Simulation summary

Task: estimate the v2-sregTM result for ordered Ta₀.₅Nb₀.₅Au₃Zn₂ in P4/mmm (superlattice with 1/1 periodicity).
Answer: density of states within about 0.4 eV of the Fermi level 0.419 states/eV per atom